Computed values

- 4H-SiC crystal grown in hydrogen (10^−4 bar, 1600 °C, anion share 1) with Al incorporated at 10^18.35 cm⁻³ and then heat-treated at 1600 °C: our DFT code (r2SCAN) (remark: hydrogen from H2 or its compound with the anion, whichever gives it the lower chemical potential; an upper limit) log10 of the compensating charge per cm³ 12
- Ga-doped Ge with a doping level of 10^20.01 cm⁻³ and a growth temperature of 840 °C: VASP (PBEsol with hybrid band edges) log10 of the compensating charge per cm³ 13.04
- GaSb with 25% GaAs, doped with 10^19.35 cm⁻³ Zn, grown at 400 °C with anion share 0.5 and 10^−4 bar of hydrogen, annealed at 350 °C: our DFT code (r2SCAN) (remark: an upper limit) log10 of the compensating charge per cm³ 12
- niobium-doped WSe2 with a dopant concentration of 10^19.6 cm⁻³, annealed at 425 °C after growth at 900 °C, an anion share of 0.3 and a hydrogen partial pressure of 10^−3.5 bar: VASP (PBEsol with hybrid band edges) (remark: an upper limit) log10 of the compensating charge per cm³ 12
- crystal of SnS grown at anion share 1 and a temperature of 300 °C, with sodium doping of 10^18.25 per cm³: HSE (33% exact exchange) defect energies in mass action (remark: an upper limit) log10 of the compensating charge per cm³ 12
- crystal of Cu2O grown at anion share 1 and a temperature of 450 °C, with sodium doping of 10^17.5 per cm³: HSE06 defect energies with PBEsol corrections (remark: an upper limit) log10 of the compensating charge per cm³ 12
- crystal of GaAs grown at anion share 0.5 and a temperature of 600 °C, with zinc doping of 10^18.1 per cm³: our DFT code (r2SCAN) (remark: an upper limit) log10 of the compensating charge per cm³ 12
- AlSb-based alloy (GaSb fraction: 50%, dopant: Zn, doping level: 10^17.6/cm³, growth temp.: 500 °C, anion share: 0.27): our DFT code (r2SCAN) (remark: an upper limit) log10 of the compensating charge per cm³ 12
- GaAs, doped with 10^18.5 cm⁻³ Be, grown at 520 °C with anion share 0.6: VASP (PBEsol) (remark: an upper limit) log10 of the compensating charge per cm³ 12
- crystal of WS2 grown at anion share 0.8 and a temperature of 950 °C, with tantalum doping of 10^20.6 per cm³: our DFT code (r2SCAN) (remark: an upper limit) log10 of the compensating charge per cm³ 12
- crystal of SnSe grown at anion share 1 and a temperature of 300 °C, with sodium doping of 10^17.5 per cm³: our DFT code (r2SCAN) (remark: an upper limit) log10 of the compensating charge per cm³ 12
- crystal of GaSb grown at anion share 0.5 and a temperature of 600 °C, with zinc doping of 10^18.5 per cm³: our DFT code (r2SCAN) (remark: an upper limit) log10 of the compensating charge per cm³ 12
- boron-doped diamond (C) with [B] = 10^19 cm⁻³ grown at 1300 °C: VASP (PBEsol) (remark: an upper limit) log10 of the compensating charge per cm³ 12
- SiGe:Al (45% Ge, N_Al = 10^19.5 cm⁻³, T_growth = 600 °C): our DFT code (r2SCAN) (remark: an upper limit) log10 of the compensating charge per cm³ 12
- InSe with 20% GaSe, doped with 10^15 cm⁻³ Zn, grown at 325 °C with anion share 0.6: our DFT code (r2SCAN) (remark: an upper limit) log10 of the compensating charge per cm³ 12
- crystal of MoSe2 grown at anion share 1 and a temperature of 700 °C, with niobium doping of 10^20.7 per cm³: VASP (PBEsol with hybrid band edges) (remark: an upper limit) log10 of the compensating charge per cm³ 12
- crystal of WSe2 grown at anion share 0.25 and a temperature of 1025 °C, with arsenic doping of 10^18.9 per cm³: HSE06 defect energies with mass action (remark: an upper limit) log10 of the compensating charge per cm³ 12
- magnesium-doped GaAs with a dopant concentration of 10^16.4 cm⁻³, annealed at 400 °C after growth at 500 °C, an anion share of 0.2 and a hydrogen partial pressure of 10^−1 bar: our DFT code (r2SCAN) (remark: an upper limit) log10 of the compensating charge per cm³ 12
- 4H-SiC, doped with 10^17.8 cm⁻³ Al, grown at 1500 °C with anion share 0.9 and 10^−1 bar of hydrogen, annealed at 1200 °C: HSE06 defect energies in mass action (remark: hydrogen from H2 or its compound with the anion, whichever gives it the lower chemical potential; an upper limit) log10 of the compensating charge per cm³ 12
- 10^19.65 cm⁻³ Mg-doped CuGaO2 from growth at 600 °C, Cu share 1 and anion share 0.67: our DFT code (r2SCAN) (remark: an upper limit) log10 of the compensating charge per cm³ 12
- GeSi:Ga (10% Si, N_Ga = 10^20.11 cm⁻³, T_growth = 800 °C): our DFT code (r2SCAN) (remark: an upper limit) log10 of the compensating charge per cm³ 12
- Ga-doped Si with a doping level of 10^17.3 cm⁻³ and a growth temperature of 800 °C: HSE (25% exact exchange in Si, 33% in Ge) defect energies with mass action (remark: an upper limit) log10 of the compensating charge per cm³ 12
- crystal of SnO grown at anion share 1 and a temperature of 400 °C, with sodium doping of 10^17.5 per cm³: VASP (PBEsol with hybrid band edges) (remark: an upper limit) log10 of the compensating charge per cm³ 12
- crystal of AlN grown at anion share 1 and a temperature of 1400 °C, with magnesium doping of 10^19 per cm³: our DFT code (r2SCAN) (remark: an upper limit) log10 of the compensating charge per cm³ 12
- BAs, doped with 10^19.34 cm⁻³ Be, grown at 875 °C with anion share 1: our DFT code (r2SCAN) (remark: an upper limit) log10 of the compensating charge per cm³ 12
- SiGe:Ga (28% Ge, N_Ga = 10^19.5 cm⁻³, T_growth = 700 °C): our DFT code (r2SCAN) (remark: an upper limit) log10 of the compensating charge per cm³ 12
- BAs with 10% BP, doped with 10^18.75 cm⁻³ Be, grown at 900 °C with anion share 0.25 and 10^−3 bar of hydrogen, annealed at 575 °C: HSE (25% exact exchange, 33% in cubic BN) defect energies in mass action (remark: an upper limit) log10 of the compensating charge per cm³ 12
- crystal of MoS2 grown at anion share 0.75 and a temperature of 680 °C, with phosphorus doping of 10^17.85 per cm³: VASP (PBEsol) (remark: an upper limit) log10 of the compensating charge per cm³ 12
- ZnTe with 10% CdTe, doped with 10^16.67 cm⁻³ P, grown at 800 °C with anion share 0.38: our DFT code (r2SCAN) (remark: an upper limit) log10 of the compensating charge per cm³ 12
- ZnTe–MgTe alloy (5% MgTe) doped with N to 10^19.55 cm⁻³ and grown at 700 °C, anion share 0.45 and a hydrogen partial pressure of 10^0 bar: VASP (PBEsol with hybrid band edges) log10 of the compensating charge per cm³ 18.11, supersaturation 0.705 eV
- ZnTe, doped with 10^17.9 cm⁻³ P, grown at 750 °C with anion share 0.55: our DFT code (r2SCAN) (remark: an upper limit) log10 of the compensating charge per cm³ 12
- WSe2 with 10% MoSe2, doped with 10^20.6 cm⁻³ Nb, grown at 800 °C with anion share 0.6: VASP (PBEsol with hybrid band edges) (remark: an upper limit) log10 of the compensating charge per cm³ 12